* GeSb2Se2Te2, sheet, +2.25% uniaxial strain along the shortest lattice vector: LAK calculated smallest direct gap 0.863 eV
* S [P3221]: r²SCAN bulk modulus 12 GPa [observed: S (orthorhombic, Fddd): bulk modulus 7.7 GPa]